First-principles data

vacant O site near the interface of SiO2 on the (001) surface of Si0.5Ge0.5 strained to Si, 0.9 Å into the Si0.5Ge0.5 from interface 1, total charge 0, reaction: Si-Si + HCl → Si-Cl + H-Si
functional: HISS
remark: one path at one site in one model; not checked against measurements
initial-state energy relative to the isolated neutral site and gas-phase HCl: 0.70 eV
ΔE_TS vs. neutral site + HCl(g): 1.44 eV
energy of the final state with respect to the neutral site plus free HCl: -0.70 eV